First-principles data

optB88-vdW//rev-vdW-DF2 predicts that the reaction Hhfac* → hfac* + H* on Ru(0001) (Hhfac: hexafluoroacetylacetone (enol), hfac: hexafluoroacetylacetonate) (remark: the same calculation in rev-vdW-DF2 missed its lab check) has an intrinsic activation energy of the surface step, from the adsorbed reactant of 0.78 eV and an E_TS relative to the gas-phase reactant of -1.51 eV.